DFT results

TiCuAl2 (space group Cm), W substituting for Ti, 1 in 9
functional: HSEsol
N(E) within ~0.4 eV of EF: 0.466 states/eV per atom

InAl5N3P3 (space group P3m1), neutral vacancy on the P sublattice (V(P)) (next to 1 Al and 3 In), 48 atoms/cell
functional: DFT (r2SCAN)
mean outward displacement of first-shell atoms from the defect site: -0.102 angstrom
largest displacement magnitude among host-lattice atoms: 0.479 angstrom

ScZr2Zn6 (space group P6/mmm), (10-10) surface, 12.8 Å film
functional: DFT (PBEsol)
work function: 4.44 eV

Ba2PbF6 (space group Immm), (001) facet, d_slab = 19.2 Å
functional: DFT (LDA)
calculated minimum direct band gap: 4.972 eV